At the harmonic transition-state theory on rev-vdW-DF2 level, the surface reaction H2O(ads) + Cl(ads) → HCl(ads) + OH(ads) on Rh(100) (remark: this method missed its lab check on barriers; only an estimate, as no saddle converged; a reactant or product has no intact minimum) shows a log10 of the forward rate constant in s⁻¹ (200 °C, per site at unit coverages) of -4.2, a log10 of the forward rate constant in s⁻¹ (300 °C, per site at unit coverages) of -1.2 and a log10 of the forward rate constant in s⁻¹ (400 °C, per site at unit coverages) of 0.9. According to ωB97M-V/SMD//B3LYP-D4, the Hf–O bond-breaking reaction in the etching of HfO2 by aqueous HF2⁻ with NH4⁺, modeled by the Hf(OH)3-OHf(OH)3 cluster (3 extra explicit H2O, [preassociated etchant] = 1 M, via initial coordination of the entering group to the metal) (remark: this method missed its lab check; no saddle was found, so a constrained structure stands in for it; includes the metal's uptake of water; the metal may hold too few waters; forms with a further bridge, which can be much lower, were left out) has a Gibbs energy of the first transition state relative to the separated reactants (Hf-F forms, 25 °C) of -77.7 kJ/mol. At the HSE06 ΔSCF on r²SCAN+rVV10 geometries level, a Si atom (in C8H19N2Si; bonded to H and 2 N, and to N of the surface) of reacted SiH2(NHtBu)2 (split into C8H19N2Si (on N and Si), H (on Si) and 2 × H (on N)) on clean β-Si3N4(0001) surface (coverage = 0.67/nm2) (remark: its lab check passed, but had no case like this; the surface is metastable, as it has a lower form; other products may be lower) shows a core-level Si 2p3/2 binding energy (from the vacuum level of the adsorbate-free surface, calibrated to one measured line) of 107.19 eV and a core-level Si 2p3/2 binding-energy shift (relative to the substrate's own line) of 0.38 eV. According to HISS, oxygen vacancy (V_O) in the vicinity of the SiO2/Ge(001) interface (0.5 Å into the amorphous SiO2 from interface 1, total charge 0, reaction: Si-Ge + H2O → Si-OH + H-Ge) (remark: one path at one site in one model; may include a change elsewhere in the stack; more than one step, with one saddle converged; not checked against measurements) has a forward barrier of 1.01 eV and a reverse barrier of 1.58 eV. At the r²SCAN+rVV10 level, the reaction O-La(iPrCp)2* + O3 → O-La(iPrCp)(iPrCpO3)* (oxidant's insertion; following O-H* + La(iPrCp)3 → O-La(iPrCp)2* + iPrCpH; the grafted La is bonded to two O and two OH of the surface) on hydroxylated α-cristobalite SiO2(101) with 4.9 single silanols per nm² (slab model with a 1.63 nm² lateral cell) (remark: not checked against measurements; an electron probably moves on adsorption; the reference surface relaxed to a lower form; the surface has already gained unpaired spins) shows an adsorption energy before reaction (negative if bound) of -0.91 eV. At the RPBE//rev-vdW-DF2 level, Al(dmap)I2 adsorbed on Al-terminated NiAl(100) (dmap: 1-dimethylamino-2-propoxide) (remark: the same calculation in rev-vdW-DF2 missed its lab check; some starts fell apart, so it may be short-lived) shows an adsorption energy (negative if bound) of -1.19 eV and a formation energy (against Al(s), CH4(g), H2O(g), NH3(g), HI(g) and H2(g)) of 1.18 eV. According to HSE06, F-decorated O vacancy near the interface of amorphous ZrO2 on amorphous Al2O3 (in the amorphous Al2O3, 0.1 Å away from interface 1) (remark: one site in one model; includes a wider rearrangement of the stack; a lower structure may be missing; not checked against measurements) has a binding energy (positive if bound) relative to interstitial F 5.5 Å into the amorphous Al2O3 (Fermi level at the VBM of amorphous ZrO2) of 2.55 eV and a binding energy (positive if bound) relative to interstitial F 5.5 Å into the amorphous Al2O3 (Fermi level at mid-gap of amorphous ZrO2) of 1.77 eV. According to r2SCAN, an In atom (neighbours O at 2.03 and 2.05 Å; H at 2.30 Å; nearest metal Zn at 3.17 Å; 2.3 Å from the defect) with the most spin in its sphere at an O vacancy holding one H (charge 0; as H on metal; the missing O was bonded to 1 In and 2 Zn; nearest metals Zn at 1.8 Å, Zn at 1.9 Å, In at 2.5 Å, Zn at 2.8 Å and In at 3.0 Å) in amorphous indium gallium zinc oxide with an atomic ratio of In:Ga:Zn = 1:1:4 (remark: not checked against measurements; a learned potential made the glass; this method's Ga and In couplings were 30 to 70% too small in two measured radicals; the isotropic part lacks core polarization; this form is never the stable one in HSE06) has an isotropic ¹¹⁵In hyperfine coupling of 6101 MHz, a principal ¹¹⁵In hyperfine value (smallest in size) of 6002 MHz, a principal ¹¹⁵In hyperfine value (middle in size) of 6010 MHz and a principal ¹¹⁵In hyperfine value (largest in size) of 6291 MHz. At the HSE06 on r²SCAN+rVV10 geometries level, layered hexagonal (held flat) AlN with Ca on 16.7% of the cation sites and Hf on 16.7% of the cation sites (clamped to the wurtzite phase's (0001) plane at +3% biaxial strain, one quasi-random Al32Ca8Hf8N48 cell) (remark: not checked against measurements) shows an energy relative to the wurtzite film of 154.9 meV per formula unit. According to r2SCAN, a boron dopant on a gallium site adjacent to the nitrogen self-interstitial in wurtzite GaN (P6_3mc) (charge +2, Cs symmetry, local vibrational mode: the 4th highest of 11) has a share of the mode's kinetic energy (on the defect's N) of 0.59, a share of the mode's kinetic energy (on an N 1.40 Å from the defect's N, the higher in share of 2 such) of 0.19, a share of the mode's kinetic energy (on an N 1.40 Å from the defect's N, the lower in share of 2 such) of 0.19 and an angle of the motion from the c axis (for the defect's N) of 90 degrees. According to RPBE-D3//r²SCAN+rVV10, ZnEt2 adsorbed on fluorinated anatase TiO2(001), with 4.7 terminal F per nm² (coverage 0.78 × 10¹⁴ cm⁻², molecular state) (remark: not checked against measurements; the real surface's reconstruction is left out) has an adsorption energy (negative if bound) of -0.33 eV. According to PBE0-D3(BJ)/SMD//B3LYP-D4 with no outer waters, the aqueous conversion of [Hf(C3H6NO3)(OH)3(H2O)] (distorted octahedral, singlet, ligand bound by 1 alcohol O and 1 carboxyl O, protonated at amine N) to [Hf(C3H7NO3)(OH)4(H2O)] (octahedral, singlet, ligand bound by 1 carboxyl O, protonated at alcohol O and amine N) (balanced by liquid water; ligand, in any protonation state: L-serinate) (remark: not checked against measurements) has a standard Gibbs energy change at 25 °C of 12.6 kJ/mol. According to binary-encounter-Bethe (BEB) theory on G0W0 levels//ωB97X-D3(BJ), gaseous SiH3Cl (name: chlorosilane) (remark: not checked against measurements) has a total electron-impact ionization cross section at 100 eV of 7.33 Å², a total electron-impact ionization cross section at 200 eV of 5.51 Å², a total electron-impact ionization cross section at 500 eV of 3.09 Å² and a total electron-impact ionization cross section at 1000 eV of 1.83 Å². At the HSE06 ΔSCF on r²SCAN+rVV10 geometries level, an N atom (in C6H16NSi; bonded to 2 C and Si) of reacted SiH3(NiPr2) (split into C6H16NSi (on Hf and O) and H (on Hf)) on pristine (001) facet of m-HfO2 (coverage = 0.95/nm2) (remark: not checked against measurements; the surface is metastable, as it has a lower form; other products may be lower) shows a core-level N 1s binding-energy shift (relative to N bonded to 2 C and Si in gaseous SiH3(NiPr2)) of 0.20 eV. According to HSE06, Cr on Ti's site in tetragonal SrTiO3 (I4/mcm) (charge +1, spin 1/2, about C1 symmetry, nucleus: O with 1 Ti at 1.83 Å, 1 Cr at 2.11 Å and 3 Sr at 2.67 to 2.78 Å, 2.11 Å from the atom with the most spin) (remark: some of the distortion may be the host's own) has a principal ¹⁷O hyperfine value (smallest in size) of -0.10 MHz, a principal ¹⁷O hyperfine value (middle in size) of 0.66 MHz, a principal ¹⁷O hyperfine value (largest in size) of -4.96 MHz and a core-polarization part of the isotropic ¹⁷O hyperfine coupling of 0.46 MHz. According to transition-state theory with Eckart tunneling on ωB97M-V//ωB97X-D3(BJ) (ωB97X-V for some structures), the gas-phase reaction MoOF4 + Si(OCH3)(OSiH3)3 → Mo(OSi(OSiH3)3)(CH3O)F4 (second reactant: a molecular model of a methoxy group; surface modeled: silica) (remark: not checked against measurements) has a log10 of the reaction probability per collision (100 °C, high-pressure limit) of -15.4, a log10 of the reaction probability per collision (200 °C, high-pressure limit) of -13.7, a log10 of the reaction probability per collision (300 °C, high-pressure limit) of -12.6 and a log10 of the reaction probability per collision (400 °C, high-pressure limit) of -11.8. At the r²SCAN+rVV10 with PBEsol's Born charges and ε∞ level, perovskite LaLuO3 ((111) film at +2% biaxial strain, space group P21/c, pseudocubic axes a ≤ b ≤ c, single domain at 0 K and fixed strain) (remark: not checked against measurements) shows a permittivity between fields of ±1 MV/cm (normal to the film) of 31.1, a polarization induced by 1 MV/cm (normal to the film) of 2.66 μC/cm² and an energy density stored at 1 MV/cm (normal to the film) of 1.35 J/cm³. According to HISS + one-dimensional multiphonon theory with HSE06 coupling, a hafnium dopant on a gallium site adjacent to an oxygen vacancy defect in monoclinic Ga2O3 (with the Ga site 6-coordinated by O (⟨d⟩ = 2.00 Å) and the O site 3-coordinated by Ga (⟨d⟩ = 1.87 Å), net spin moment 1 μ_B at q = +2, 0 μ_B at q = +1, q = +2 metastable) (remark: one charge is never the lowest (negative U); the pair isn't bound at some charges; the host also self-traps holes; the repulsion is overstated; such values missed their lab check badly, and real capture can be far faster) has a direct multiphonon capture cross-section at 300 K (hole capture at charge +1) of 1.9e-21 cm². At the RPBE//r²SCAN+rVV10 level, the etch step (*Ge)2GeBr2 + Cl(g) → (*Ge)GeBr2Cl + *Ge• (Cl• breaking the Ge-Ge back bond; once the site has reacted with 1 Br2) on Ge(111) with one Br on each top Ge atom (periodic surface cell, 1.25 nm² in area) (remark: not checked against measurements; an adsorbed atom starts beneath the surface; includes the strain of a crowded layer; its electronic state is in doubt; other bonds change too; without the halogen atom's spin-orbit coupling) shows a reaction energy (from the separated reactants to the product) of -5.61 eV. At the r2SCAN level, an O atom (bonded to 4 In; 2.50 Å from the defect) at interstitial H (charge +1; as a hydroxyl; nearest metals In at 2.4 Å, In at 2.7 Å, In at 2.7 Å, In at 2.8 Å and In at 2.8 Å) in a-In2O3 (remark: such values missed their lab check; a learned potential made the glass) shows a quadrupole coupling C_Q of ¹⁷O of -3.05 MHz and a field-gradient asymmetry η of 0.55. According to HSE06, B on Al's site next to interstitial N in wurtzite AlN (P63mc) (charge +2, spin 1/2, about Cs symmetry, nucleus: Al with 4 N at 1.85 to 1.94 Å, 2.74 Å from the atom with the most spin, mean of 2 alike) has a quadrupole coupling eQVzz/h of ²⁷Al of 8.61 MHz, a field-gradient asymmetry η of 0.20, a net spin on the atom (in its Voronoi cell) of 0.018 electrons, a net s spin on the atom (in its PAW sphere) of 0.005 electrons, a net p spin on the atom (in its PAW sphere) of 0.008 electrons and a net d spin on the atom (in its PAW sphere) of 0.004 electrons. According to transition-state theory on rev-vdW-DF2//r²SCAN+rVV10, the etch step (*Si)2(*SiH)SiBr + Br2(g) → (*Si)2SiBr2 + *SiHBr (Br2 breaking the Si-Si dimer bond) on silicon (100) surface in the 2×1 reconstruction with one hydrogen atom at each end of every dimer (simulation box with 1.18 nm² in-plane area) (remark: r2SCAN+rVV10 missed its lab check on barriers; a lower path may exist; for an etchant aimed at that atom, though a free one may go elsewhere) has a log10 of the rate of crossing the barrier in s⁻¹ (from the gas at 1 Torr, per free site, 25 °C) of 2.3, a log10 of the rate of crossing the barrier in s⁻¹ (from the gas at 1 Torr, per free site, 250 °C) of 2.2, a log10 of the rate of crossing the barrier in s⁻¹ (from the gas at 1 Torr, per free site, 600 °C) of 2.3, a log10 of the rate constant of crossing the barrier in s⁻¹ (from the adsorbed state, 25 °C) of 6.2, a log10 of the rate constant of crossing the barrier in s⁻¹ (from the adsorbed state, 250 °C) of 8.8 and a log10 of the rate constant of crossing the barrier in s⁻¹ (from the adsorbed state, 600 °C) of 10.2. At the LAK on r²SCAN geometries level, an O atom (bonded to 3 Ga at 1.83 to 2.03 Å) in amorphous In-Ga-Zn oxide (In:Ga:Zn = 1:2:1) (defect-free, quenched sample 8) (remark: such values missed their lab check; a learned potential made the glass) shows a quadrupole coupling C_Q of ¹⁷O of 5.50 MHz. At the ωB97X-D3(BJ) level, the product complex of the gas-phase abstraction Cu(iPr-amd) + O → Cu(CH3CH(CH3)NC(CH2)NCH(CH3)CH3) + OH (triplet; iPr-amd: N,N'-diisopropylacetamidinate) shows a C-H distance (bond that the reaction breaks) of 5.99 Å, a C-H Mayer bond order (bond that the reaction breaks) of 0.00, a O-H distance (bond that the reaction forms) of 0.96 Å and a O-H Mayer bond order (bond that the reaction forms) of 0.95.